| crystal | space group | case | measured | functional | remark | result |
|---|---|---|---|---|---|---|
| Al2PAs | #31 | +1.2% uniaxial strain along [010] | - | GFN1-xTB (tight binding) | - | mean atomic volume 22 Å³ per atom |
| AuCu2Sn4 | #12 | - | - | vdW-DF-cx | doubtful: it includes the strain energy of another functional's geometry | ΔHf 0.0 eV atom⁻¹ |
| AgH2OCl | #51 | -2% biaxial strain in the (001) plane | - | r2SCAN meta-GGA | - | unit-cell edge length a 6.052 angstrom; lattice parameter b 3.991 angstrom; lattice parameter c 5.655 angstrom; theoretical density 3.922 g/cc; mean nearest-neighbour distance 1.535 angstrom; shortest bond length from Cl to its first coordination sphere 2.239 angstrom |
| GdNiPb2 | #129 | - | - | EV93 | - | electronic DOS in a window of about ±0.2 eV centered on the Fermi energy 0.682 states/eV per atom; spin polarization near the Fermi level -12.09 %; largest single-site spin moment (m_max) 6.794 μ_B |
| Na3PO4 | #121 | on the lattice of Ag3PO4 | - | HSE06 hybrid DFT | - | theoretical E_gap 5.3 eV |
| LiMnI4 | #10 | - | - | rev-vdW-DF2 | - | electronic DOS in a window of about ±0.2 eV centered on the Fermi energy 0.321 states/eV per atom; spin polarization near the Fermi level 97.38 %; largest single-site spin moment (m_max) 3.789 μ_B |
| Sn3Se3S2Te | #8 | - | - | r2SCAN+D3(BJ) | - | mean Sn-site bond distance (CN = 6) 2.707 angstrom |
| Mg3LaZr2 | P4/mmm | - | - | WC | - | electronic DOS in a window of about ±0.2 eV centered on the Fermi energy 1.195 states/eV per atom |
| PdSn3P4 | Pc | - | - | SevenNet-l3i5 (machine-learned potential) | - | transverse elastic wave velocity in the polycrystal 1.514 km s⁻¹; θD from elastic constants 175.0 K |
| Ba3SrO4 | Cmmm | - | - | DFT (PBEsol) | doubtful | electron effective mass m* 0.51 m₀ |
| Pt3TeSSe4 | #156 | - | - | rev-vdW-DF2 | - | ΔHf -0.4 eV atom⁻¹ |
| FeZn3O4 | Amm2 | spins up-up-down | - | DFT (PBEsol) | doubtful | relative energy ΔE (FM start = 0) 2.223 meV per Fe atom |
| Ti3Au | #221 | on the lattice of Ti3Cu | - | BLYP | - | lowest Γ-point phonon frequency excluding acoustic modes (imaginary reported as negative) 144.5 cm^-1 |
| Fe5Sn | #164 | - | - | MS-PBEl | - | net magnetization 2.1 μB/atom |
| CaLaCo4Ge4 | #123 | - | - | HSE03 | - | mean atomic volume 16 Å³ per atom |
| C5H10CdN4O4S2 | #19 | at 2 GPa | - | CHGNet 0.3.0+D3(BJ) (machine-learned potential) | - | lowest Γ-point phonon frequency excluding acoustic modes (imaginary reported as negative) 25.91 cm^-1 |
| CoMnNi4 | Pm | - | - | PET-OMat-S (machine-learned potential) | - | lowest Γ-point phonon frequency excluding acoustic modes (imaginary reported as negative) 119.1 cm^-1 |
| Mo2Ga2C | #194 | +0.8% uniaxial strain along [0001] | - | SevenNet-l3i5 (machine-learned potential) | - | mean atomic volume 15 Å³ per atom |
| PbSnBeSe3 | #11 | - | - | HSE06 hybrid DFT | - | ΔHf -0.6 eV atom⁻¹ |
| Heusler NbCo2Al | Fm-3m | at 2 GPa | NbCo2Al (L2_1, Fm-3m) at ambient pressure: saturation moment per atom = 0.338 μB | r2SCAN meta-GGA | - | net magnetization 0.5 μB/atom |
| Bi3Se4 | R-3m | - | - | rVV10 | - | electronic DOS in a window of about ±0.2 eV centered on the Fermi energy 0.430 states/eV per atom; elastic stiffness constant C11 58.14 GPa; elastic stiffness constant C12 49.83 GPa; elastic stiffness constant C13 29.18 GPa; elastic stiffness constant C33 40.95 GPa; elastic stiffness constant C44 22.27 GPa |
| HfNbSi2C4 | #156 | - | - | LDA (VWN) | - | electronic DOS in a window of about ±0.2 eV centered on the Fermi energy 0.375 states/eV per atom |
| InSbSiTe4 | - | atomically thin sheet | - | DFT (PBEsol) | doubtful | ionization potential 4.5 eV |
| ScTiRu | #189 | - | - | DFT (PBEsol) | - | electronic DOS in a window of about ±0.2 eV centered on the Fermi energy 1.163 states/eV per atom |